First-principles data

- Ga₂AuRh₃ [P4/mmm, tetragonal], Mössbauer signal from 197Au nuclei: r2SCAN meta-GGA Au Mössbauer ΔEQ 0.45 mm/s, electric field gradient Vzz at Au 4.28 ×10²¹ V/m², electric field gradient asymmetry η at the gold nucleus 0.00